Crystal	System	Theory	Result
bare W(110) surface	MoF6 adsorbed on a full inhibitor layer of aniline (bound by aniline → C6H6N* + ½ H2; 2.7 per nm²), less one molecule per cell,, supercell area of 1.48 nm²	r2SCAN+rVV10	d(F_ads–W_surf), shortest 2.03 Å; z-position of the precursor Mo relative to the top heavy atom of the undisturbed layer 0.3 Å; adsorbate net charge from Bader analysis -2.03 e
bare WC(0001), ending in W	MoF6 adsorbed, 0.88 nm² cell	r2SCAN+rVV10	d(F_ads–W_surf), shortest 2.07 Å; max. Δd/d_0 of the molecule's Mo-F bonds on adsorption 12 %; adsorbate net charge from Bader analysis -1.24 e